Formula	Symmetry	System	Method	Result
tetradymite-type Bi2Te2Se	R-3m	-	HSE06 + spin-orbit coupling	intrinsic electron or hole concentration at 300 K 8.1e+16 cm⁻³; intrinsic electron or hole concentration at 600 K 3e+18 cm⁻³; intrinsic electron or hole concentration at 900 K 1.3e+19 cm⁻³
BrIRh2Te2	Cm	at 300 kelvin	r2SCAN+rVV10	cubic force at classical thermal amplitudes (% of harmonic) 17; percentage share of four-phonon interactions in the scattering of heat-conducting phonons 4; coherences' conductivity κC as a percentage of total lattice thermal conductivity 1
P2Se6Sn2	Pc	-	r2SCAN and r2SCAN+rVV10	highest polar LO phonon frequency 470 cm⁻¹
As3Ge2PZn2	C2	at 600 kelvin	r2SCAN	cutoff frequency for 50% of the phonon heat transport 48 cm⁻¹; cutoff frequency for 90% of the phonon heat transport 107 cm⁻¹
BaMgTe2	Pnma	-	r2SCAN+rVV10	E_hull 37 meV per atom; cohesive energy 3.80 eV per atom; ρ 4.98 g/cc; formation energy E_f calculated with spin–orbit coupling (SOC) -1.532 eV per atom
Nb2Co2InSb	I-42d	-	r2SCAN	NLO coefficient d_powder 74.4 pm/V; max. d_SHG (all polarizations parallel) 102 pm/V; Miller's rule coefficient Δ 0.007 pm/V
AlGa2O6Sc	C2/c	-	HSE06	high-frequency dielectric constant ε∞ 3.47; n 1.86; birefringence magnitude 0.047; below-bandgap Fresnel reflectance 0.091; electronic polarisability 11.6 Å³ per formula unit
C4H5AgN4S2	P-1	electrons	HSE06 + spin-orbit coupling	Seebeck coefficient at 300 K and a carrier concentration of 1e+18 cm⁻³ -670 uV/K; Seebeck coefficient at 300 K and a carrier concentration of 1e+19 cm⁻³ -472 uV/K; Seebeck coefficient at 300 K and a carrier concentration of 1e+20 cm⁻³ -274 uV/K; Seebeck coefficient at 300 K and a carrier concentration of 1e+21 cm⁻³ -84 uV/K
Ba4CaMn2MoO12	R3m	at 300 kelvin	r2SCAN+U	κph ∥ a 1.3 W/m-K; phonon thermal conductivity along b 1.3 W/m-K; lattice thermal conductivity along the c axis 1.3 W/m-K
Co3Fe4(PO4)6	P-1	-	r2SCAN+U and HSE06	ν of the strongest IR band 1155 cm⁻¹; infrared intensity IIR of the strongest IR-active phonon 4188 km/mol; total infrared intensity 34885 km/mol; highest polar LO phonon frequency 1246 cm⁻¹
AlF4Rb	Pmmn	at 300 kelvin	r2SCAN	median phonon group velocity (heat-carrying modes, κ_max direction) 2.4 km s⁻¹; τ_median of heat carriers along the axis of largest κ 0.88 ps
LaCu3Fe4O12	Im-3	-	r2SCAN+U	La root mean square displacement (1D RMSD) at 298 K 0.061 Å; Cu root mean square displacement (1D RMSD) at 298 K 0.060 Å; Fe root mean square displacement (1D RMSD) at 298 K 0.062 Å; O root mean square displacement (1D RMSD) at 298 K 0.070 Å